{"formula": "HITeZr", "sg": "R3m", "xc": "r2SCAN+D3(BJ)", "bulk modulus B [GPa]": 36}
{"formula": "F3Lu", "sg": "Pmmn", "xc": "r²SCAN", "volume [Å3/atom]": 11.2}
{"formula": "H6Li2Pt", "sg": "Fm-3m", "case": "-2% axial strain in the [110] direction", "xc": "HSE", "calculated E_gap [eV]": 3.69}
{"formula": "Mo3Fe", "sg": "Pm-3n", "xc": "HISS", "bulk modulus B [GPa]": 254}
{"formula": "Co7Ni5", "sg": "Pmm2", "case": "+1% axial strain in the [001] direction", "xc": "r²SCAN", "magnetization M [μB per atom]": 1.34}
{"formula": "CmO2", "sg": "Fm-3m", "case": "(111) in-plane biaxial strain of -0.5%", "xc": "HSE", "maximum spin magnetic moment on a single atom [μB]": 6.041}
{"formula": "Co2Ge", "sg": "P-62m", "experiment": "Co2Ge (hexagonal, P63/mmc): band gap = 0 eV (metallic, no gap)", "xc": "HSE", "remark": "doubtful: the cell isn't fully relaxed", "calculated E_gap [eV]": 0.00}
{"formula": "AlBCu2S4", "sg": "C2", "xc": "HSE06+BSE", "reflectance (589 nm) [%]": 21.27, "index of refraction n for 589 nm light": 2.712}
{"formula": "P3SSc4", "sg": "Cmmm", "case": "(100) in-plane biaxial strain of +1.6%", "xc": "SevenNet-0 (machine-learned potential)", "total energy per atom referenced to zero strain [meV atom⁻¹]": 4.539, "average in-plane stress (σxx + σyy)/2 (tensile > 0) [GPa]": 2.393}
{"formula": "O2Te", "sg": "C2/c", "case": "sheared by +1.5% between the [100] and [010] axes", "xc": "r2SCAN+rVV10", "harmonic mean of the directional hole effective masses [m₀]": 0.963, "total energy per atom referenced to zero strain [meV atom⁻¹]": 0.199, "stress in shear [GPa]": 0.271}
{"formula": "Co4GaPt4", "sg": "I4/mmm", "xc": "r²SCAN", "magnetization M [μB per atom]": 0.96}
{"formula": "B2TiV", "sg": "Pmc2_1", "case": "at a pressure of 5 GPa", "xc": "GGA-PBEsol", "volume [Å3/atom]": 9.4}
{"formula": "HS2V", "sg": "R3m", "case": "+3% axial strain in the [1-100] direction", "xc": "r2SCAN-L", "calculated E_gap [eV]": 1.04}
{"formula": "Mg2O7Ta2", "sg": "C2/m", "xc": "TPSS", "threshold energy for strong absorption (10 per micrometer) [eV]": 4.691, "reflectance (589 nm) [%]": 11.15, "index of refraction n for 589 nm light": 2.002, "optical extinction coefficient at a wavelength of 589 nm": 0.000, "index of refraction n for 193 nm light": 2.305, "optical extinction coefficient at a wavelength of 193 nm": 0.628}
{"formula": "CO2", "sg": "Pnma", "xc": "HSE06+D3", "CBM effective mass [m₀]": 0.73}
{"formula": "HfSi2Zr", "sg": "P4/mmm", "case": "+2% axial strain in the [100] direction", "xc": "SevenNet-l3i5 (machine-learned potential)", "volume [Å3/atom]": 19.6}
{"formula": "Cd3Hg2S5", "sg": "Imm2", "case": "(001) in-plane biaxial strain of +1.5%", "xc": "GGA-PBEsol", "remark": "doubtful: the gap is so narrow that the bands may be inverted", "harmonic mean of the directional hole effective masses [m₀]": 0.117}
{"formula": "C2H8N2", "sg": "P2_1/c", "case": "at a pressure of 2 GPa", "xc": "GW (G₀W₀@HSE06)", "calculated minimum direct energy gap [eV]": 7.536}
{"formula": "Li3MgPd18V2", "sg": "I4mm", "xc": "SevenNet-0 (machine-learned potential)", "lowest optical-branch frequency at the BZ center (negative for an imaginary mode) [cm⁻¹]": 34.37}
{"formula": "CoGe8IrPd2", "sg": "C2", "case": "at a pressure of 6 GPa", "xc": "r²SCAN", "volume [Å3/atom]": 15.6}
{"formula": "Cd4Zn4Se7Te", "sg": "Pmm2", "case": "+3% shear strain between [001] and [100]", "xc": "PET-OMat-S (machine-learned potential)", "total energy per atom referenced to zero strain [meV atom⁻¹]": 2.014, "stress in shear [GPa]": 0.795}
{"formula": "ScAg3As2O8", "sg": "C2/m", "xc": "HSE", "CBM effective mass [m₀]": 0.39}
{"formula": "AgAl2Cu3Ir2", "sg": "R3m", "case": "with the lattice vectors of Ni2AgCu3Al2", "xc": "LDA", "near-Fermi-level density of states (DOS, window half-width ≈ 0.2 eV) [states/eV per atom]": 0.417}
{"formula": "Co4P4SSe3", "sg": "R3", "case": "(11-20) in-plane biaxial strain of +3%", "xc": "GGA-PBEsol", "total energy per atom referenced to zero strain [meV atom⁻¹]": 25.67, "average in-plane stress (σxx + σyy)/2 (tensile > 0) [GPa]": 9.574}
{"formula": "Se8Sn3V", "sg": "P-3m1", "case": "(0001) in-plane biaxial strain of -2.25%, no out-of-plane cell relaxation", "xc": "PBEsol+DMFT", "maximum long-time d-shell magnetic moment in the paramagnetic phase [μB]": 1.288, "largest unscreened (instantaneous) d-shell local moment [μB]": 2.107, "quasiparticle mass renormalisation": 2.076}
{"formula": "KO6PbTa2", "sg": "Fm-3m", "xc": "SevenNet-0 (machine-learned potential)", "volume [Å3/atom]": 13.4}
{"formula": "Al6Ba4O12S", "sg": "I-43m", "xc": "MN15-L", "calculated minimum direct energy gap [eV]": 2.815}
{"formula": "Mo2Rh3", "sg": "I4/mmm", "xc": "PET-OMat-S (machine-learned potential)", "lowest optical-branch frequency at the BZ center (negative for an imaginary mode) [cm⁻¹]": 33.94}
{"formula": "GaMn4Si3", "sg": "R3", "xc": "r²SCAN", "near-Fermi-level density of states (DOS, window half-width ≈ 0.2 eV) [states/eV per atom]": 0.365, "spin polarisation near the Fermi level [%]": -60.14, "maximum spin magnetic moment on a single atom [μB]": 2.547}
{"formula": "HfTiP", "sg": "P-62m", "xc": "PET-MAD-S 1.6 (machine-learned potential)", "c44 [GPa]": 89.58, "ν_VRH": 0.276, "longitudinal wave velocity of the polycrystalline aggregate [km s⁻¹]": 5.192, "polycrystalline transverse sound velocity [km s⁻¹]": 2.889, "Debye characteristic temperature from elastic data [K]": 379.7}
{"formula": "Se2Ta", "sg": "R-3m", "case": "+2.4% axial strain in the [1-100] direction", "xc": "rev-vdW-DF2", "near-Fermi-level density of states (DOS, window half-width ≈ 0.2 eV) [states/eV per atom]": 0.574, "average band velocity magnitude at EF [10⁵ m/s]": 4.763, "total energy per atom referenced to zero strain [meV atom⁻¹]": 4.591, "σ (uniaxial, tension positive) [GPa]": 2.712}
{"formula": "CCo2MgRh", "sg": "P4/mmm", "case": "(001) in-plane biaxial strain of +1.5%", "xc": "SevenNet-0 (machine-learned potential)", "total energy per atom referenced to zero strain [meV atom⁻¹]": 5.000, "average in-plane stress (σxx + σyy)/2 (tensile > 0) [GPa]": 4.392}